First-principles data

An S atom (in a molecule with no bond to the surface; bonded to H and C; accepting an H bond from O) of intact adsorbed BuSH on α-cristobalite SiO₂(101) with 4.9 Q³ silanols/nm² (θ = 0.61 nm⁻²) was studied in r2SCAN on r2SCAN+rVV10 geometries, where its initial-state Bader charge of S (no core hole) equals -0.06 e, its Bader charge on S in the core-hole state, including the charge of the hole equals -0.06 e and its adsorbate's uptake of Bader electrons in response to core ionisation (overstates the charge transfer) equals 0.11.